We ran GAM on ZrAg<sub>3</sub>NaSe<sub>2</sub>S<sub>2</sub> (Cmm2) and found that its hole effective mass m<sub>h</sub>* harmonically averaged over directions is 0.834 mₑ, its G<sub>H</sub> is 9.66 GPa, its E<sub>VRH</sub> is 25.28 GPa, its highest Γ-point phonon frequency of the simulation cell is 334.1 cm-1, its ΔE<sub>mix</sub> vs. P-43m NaAg<sub>3</sub>ZrSe<sub>4</sub> and P-43m NaAg<sub>3</sub>ZrS<sub>4</sub> is -1.301 meV atom⁻¹ and its Poisson's ratio (Hill) is 0.309.

We ran HSE06+D3(BJ) on VMg<sub>2</sub>I<sub>6</sub> (C2/m) and found that its hole effective mass m<sub>h</sub>* harmonically averaged over directions is 2.189 mₑ and its highest spin moment of any atom is 2.815 μ_B.

When ordered Mg<sub>0.25</sub>Zn<sub>0.75</sub>Se<sub>0.25</sub>Te<sub>0.75</sub> (Cm) is calculated with GGA-PBEsol, the hole effective mass m<sub>h</sub>* harmonically averaged over directions is 0.252 mₑ, the G<sub>H</sub> is 19.74 GPa, the E<sub>VRH</sub> is 52.10 GPa, the Poisson's ratio (Hill) is 0.320 and the longitudinal sound velocity v<sub>l</sub> (polycrystalline) is 3.813 km/s.

We ran BLYP on LiNaCO<sub>3</sub> (P6<sub>3</sub>/mmc) (remark: doubtful) and found that its hole effective mass m<sub>h</sub>* harmonically averaged over directions is 1.928 mₑ.

We ran r2SCAN+D3(BJ) on a sheet of Hf5SSe9 (Cm) (1 layer) and found that its hole effective mass m<sub>h</sub>* harmonically averaged over directions is 0.202 mₑ.

We ran DFT-LDA on AlAgSiTe<sub>2</sub>Se<sub>2</sub> (C2) (remark: doubtful) and found that its hole effective mass m<sub>h</sub>* harmonically averaged over directions is 0.772 mₑ.

When CuScSeS (Cm) is calculated with r²SCAN, the hole effective mass m<sub>h</sub>* harmonically averaged over directions is 0.431 mₑ, the G<sub>H</sub> is 37.01 GPa, the E<sub>VRH</sub> is 96.62 GPa, the ΔE<sub>mix</sub> vs. P3m1 ScCuSe<sub>2</sub> and P3m1 ScCuS<sub>2</sub> is 3.820 meV atom⁻¹, the Poisson's ratio (Hill) is 0.305 and the longitudinal sound velocity v<sub>l</sub> (polycrystalline) is 5.301 km/s.

When ordered HfS<sub>1.5</sub>Se<sub>0.5</sub> (Pm) is calculated with optB88-vdW, the hole effective mass m<sub>h</sub>* harmonically averaged over directions is 0.336 mₑ.